DFT results

tetragonal Al₂Ga₂PN₃ [I-42m, #121] by PET-OMat-S (machine-learned potential) => average volume per atom 13.3 Å³ per atom
tetragonal NiRhAs(001) [P4/nmm, #129], 12.2 Å thick layer by r2SCAN meta-GGA => work function 4.37 eV
Ge6Si [C2/m], neutral Ge-on-Si antisite, 56-atom cell, Si-rich by PW91 (remark: doubtful: it includes the strain energy of another functional's geometry) => energy of formation -0.11 eV
hexagonal CoMn(11-20) [P-6m2, #187], 8.5 Å thick layer by r2SCAN meta-GGA (remark: doubtful) => D(E) averaged from about 0.2 eV below to about 0.2 eV above EF 1.807 states/eV per atom
CaF2-type Al₂Pt, neutral Pt vacancy, supercell of 48 atoms, under platinum-rich conditions by PET-OMat-S (machine-learned potential) => energy of formation 3.61 eV
corundum-type In₂O₃, substitutional Si on the In site, x_Si = 25% by DFT (PBEsol) => calculated widest DOS gap near the Fermi level EF 0.788 eV, calculated E_LUMO − E_HOMO 0.000 eV; vs experiment: undoped In2O3 (corundum type, R-3c): band gap 3.0 eV (approximate)
bcc W(110), 4.5 Å thick layer by optB88-vdW => D(E) averaged from about 0.2 eV below to about 0.2 eV above EF 1.020 states/eV per atom
tetragonal NiCoSi₄ [P4/mmm, #123], substitutional Ag on the Ni site, 1 of 4 replaced by AM05 => D(E) averaged from about 0.4 eV below to about 0.4 eV above EF 0.203 states/eV per atom